Simulation summary

* PoHgSe2 [C2/m]: PET-MAD-S 1.6+D3(BJ) (machine-learned potential) lowest optical phonon at the zone centre (negative if imaginary) 43.76 cm⁻¹
* ScCoH3 [Cmcm, No. 63]: PET-OMat-S (machine-learned potential) lowest optical phonon at the zone centre (negative if imaginary) 164.5 cm⁻¹
* Co3Pt2NiSi3 [P3m1]: SevenNet-0 (machine-learned potential) lowest optical phonon at the zone centre (negative if imaginary) 65.02 cm⁻¹
* Pt3Ni2Al [Cmmm, No. 65]: GGA-PBEsol lowest optical phonon at the zone centre (negative if imaginary) 65.60 cm⁻¹
* TiVSi4 [C2/m, No. 12]: SevenNet-l3i5 (machine-learned potential) lowest optical phonon at the zone centre (negative if imaginary) 135.0 cm⁻¹
* RbCoBiCl6 [P312, No. 149]: GGA-PBEsol (remark: doubtful: two programs disagree under PBEsol) lowest optical phonon at the zone centre (negative if imaginary) -193.7 cm⁻¹
* Ba4SiCl4 [C2/m]: GGA-PBEsol lowest optical phonon at the zone centre (negative if imaginary) 42.52 cm⁻¹
* Ti5ZnSb2 [I4/mcm, No. 140]: GGA-PBEsol lowest optical phonon at the zone centre (negative if imaginary) 85.68 cm⁻¹
* HgZn3STe3 [P3m1, No. 156]: Stillinger-Weber (force field) lowest optical phonon at the zone centre (negative if imaginary) 35.82 cm⁻¹
* Pd3Cu [P63/mmc, No. 194]: DFT-LDA lowest optical phonon at the zone centre (negative if imaginary) 78.15 cm⁻¹
* V4ZnC2S [P-6m2, No. 187]: PET-MAD-S 1.6 (machine-learned potential) lowest optical phonon at the zone centre (negative if imaginary) 110.4 cm⁻¹
* HfTa6Mo2 [C2/m, No. 12]: GGA-PBEsol lowest optical phonon at the zone centre (negative if imaginary) 65.22 cm⁻¹
* PbCd2Se3 [C2/c, No. 15]: MACE-MPA-0 (machine-learned potential) lowest optical phonon at the zone centre (negative if imaginary) 20.77 cm⁻¹
* Fe2Sb3 [R-3c, No. 167]: GGA-PBEsol lowest optical phonon at the zone centre (negative if imaginary) 79.14 cm⁻¹
* Mn4CuS8 [F-43m, No. 216]: GGA-PBEsol (remark: not the ground state) lowest optical phonon at the zone centre (negative if imaginary) -195.1 cm⁻¹
* LaRuNiAs2 [P4/nmm]: PET-OMat-S (machine-learned potential) lowest optical phonon at the zone centre (negative if imaginary) 80.79 cm⁻¹
* CoNi4 [R-3m]: GGA-PBEsol lowest optical phonon at the zone centre (negative if imaginary) 93.51 cm⁻¹
* CaGa2SiN4 [I-42m, No. 121]: PET-OMat-S (machine-learned potential) lowest optical phonon at the zone centre (negative if imaginary) 184.6 cm⁻¹
* Ag5Cu [Amm2, No. 38]: MEAM (force field) lowest optical phonon at the zone centre (negative if imaginary) 62.79 cm⁻¹
* BaRh4Sn6 [I-42m, No. 121]: PET-OMAD-S (machine-learned potential) lowest optical phonon at the zone centre (negative if imaginary) 62.51 cm⁻¹
* MoNiCu2 [P4mm, No. 99]: GGA-PBEsol lowest optical phonon at the zone centre (negative if imaginary) 136.3 cm⁻¹
* Hf3TiBi4 [Pmmn]: rVV10 lowest optical phonon at the zone centre (negative if imaginary) 31.78 cm⁻¹
* TiWCu [P4/nmm]: GGA-PBEsol lowest optical phonon at the zone centre (negative if imaginary) 110.8 cm⁻¹
* NbPtGe [P-6m2]: GGA-PBEsol lowest optical phonon at the zone centre (negative if imaginary) 79.88 cm⁻¹
* CaLaCuTe3 [P21/m, No. 11]: MACE-MPA-0 (machine-learned potential) lowest optical phonon at the zone centre (negative if imaginary) 26.11 cm⁻¹
* Ta5Co [Cmmm, No. 65]: PET-OMat-S (machine-learned potential) lowest optical phonon at the zone centre (negative if imaginary) 89.12 cm⁻¹
* ZrSe5 [Cmcm, No. 63]: PET-OMAD-S+D3(BJ) (machine-learned potential) lowest optical phonon at the zone centre (negative if imaginary) 28.17 cm⁻¹
* Cd4HgS4Se [R3m, No. 160]: GGA-PBEsol lowest optical phonon at the zone centre (negative if imaginary) 21.98 cm⁻¹
* CaNiAgGe [P4/nmm, No. 129]: GGA-PBEsol lowest optical phonon at the zone centre (negative if imaginary) 41.68 cm⁻¹
* ReSTe [P-1, No. 2]: rVV10 lowest optical phonon at the zone centre (negative if imaginary) 99.02 cm⁻¹
* Sc5SiTe4 [I4/m, No. 87]: PET-OMat-S (machine-learned potential) lowest optical phonon at the zone centre (negative if imaginary) 56.58 cm⁻¹
* MgHfIr2 [P4/mmm, No. 123]: PET-MAD-S 1.6 (machine-learned potential) lowest optical phonon at the zone centre (negative if imaginary) 116.2 cm⁻¹